DFT results

- PdTl2 (I4/mcm): r2SCAN+rVV10 E_f -0.2 eV per atom
- GaAlSeS₂ (P3̄m1): optB86b-vdW density ρ 3.74 g/cm³, formation energy with respect to competing phases 43 meV/atom
- monazite-type bismuth phosphate: G0W0@r2SCAN (with r2SCAN's spin-orbit coupling added) minimum vertical band gap from one-shot GW with spin-orbit coupling 5.43 eV, theoretical G₀W₀+SOC gap difference Eg(direct) − Eg(fundamental) 0.10 eV
- crystal of SnSe grown at anion share 1 and a temperature of 400 °C, with thallium doping of 10^19.68 per cm³: VASP (PBEsol with hybrid band edges) log10 of the p-type carrier density in 1/cm³ 19.68, acceptor depth 0.00128 eV, log10 of the compensating charge concentration in cm⁻³ 14.74, supersaturation (μ − μ_sat) -0.197 eV
- CaBiO₂Br (Cmmm): DFT-PBEsol E_f -2.0 eV per atom
- Cs₃Rh₆Pb₁₀ (R3̄m): DFT-PBE magnetic moment per atom 0.0 μB per atom
- half-Heusler LiAlSi: r2SCAN+rVV10 E_f -0.2 eV per atom
- copper aluminum disulfide (CuAlS₂) (Pmc2₁), (010) slab, against: water: r2SCAN+rVV10 E_vac − E_VBM (semilocal DFT) 5.15 eV, electron affinity (semilocal DFT) 2.87 eV
- Th₂GeS(110) surface (P4/nmm): DFT-PBE WF 3.2 eV
- 1-micron-thick Al₄As₃Sb with 1E15/cm³ doping: PBE bands matched to HSE06, with golden-rule ionisation and PBE phonon scattering in an energy-diffusion equation field for a hole ionization rate of 10⁴ cm⁻¹ 0.551 MV/cm
- ZnTe:As (N_As = 10^17.5 cm⁻³, T_growth = 320 °C, anion share = 0.3): VASP (PBEsol with hybrid band edges) log10 of the p-type carrier density in 1/cm³ 17.41, log10 of the compensating charge concentration in cm⁻³ 13.01, log10 dopant solubility [cm^-3] 16.95, supersaturation (μ − μ_sat) 0.127 eV
- Ba₂Ge (Pnma): DFT (r2SCAN) magnetic moment per atom 0.0 μB per atom
- L10 PdZn(101) surface (P4/mmm), sites: 1: RPA, on RPBE's structures ΔE_H* (RPA) -0.23 eV
- K₃Cu₃Se₂S (Cmcm): r2SCAN+rVV10 formation energy with respect to competing phases 16 meV/atom
- CeAsH (P6₃/mmc): r2SCAN+rVV10 volume 17 Å^3/atom
- BaCa₂Te₃ (I4/mmm): r2SCAN+rVV10 E_f -1.9 eV per atom
- ZrRh₂Te (P4/nmm): DFT-PBE theoretical bandgap 0.0 eV
- Ra₃BiN (Pm3̄m): r2SCAN+rVV10 volume 37 Å^3/atom
- NbGeAs (P4/nmm): DFT (r2SCAN) E_f -0.5 eV per atom
- W₃Si₄ (I4/mmm): DFT (r2SCAN) E_f -0.3 eV per atom
- Sb in a dilute Ag–Sb alloy at 290 °C and −0.2 GPa: PBEsol barriers and modes in the five-frequency model (remark: positive pressure is hydrostatic tension) common logarithm of the diffusion constant of the solute in cm²/sec -16.10
- CH2BrI: Quantum ESPRESSO (B86bPBE-XDM) molar lattice energy 57.2 kJ/mol, molar volume 59.2 cm³/mol, density ρ 3.73 g/cm³
- Cu Σ5(210) GB + B: our DFT code (PBE) separation work 2.67 J m⁻², grain-boundary segregation energy E_seg -1.20 eV per solute, ΔE_seg of the most weakly bound solute -1.20 eV, dilation perpendicular to the boundary plane 0.390 Å
- Si: the Si(001) surface with 1 P and 1 H added, and 3 Si removed, structure 2c3e2f: our DFT code (PBEsol) ΔE vs. initial structure -2.30 eV